formula, symmetry, theory, single-crystal elastic constant C11 [GPa], single-crystal elastic constant C12 [GPa], single-crystal elastic constant C13 [GPa], single-crystal elastic constant C33 [GPa], single-crystal elastic constant C44 [GPa], highest Γ-point phonon frequency of the simulation cell [cm⁻¹]
rhombohedral Ba₂InRh₃O₈, R3m, SevenNet-l3i5 (machine-learned potential), 148.5, 95.36, 50.94, 153.1, -2.45, 531.0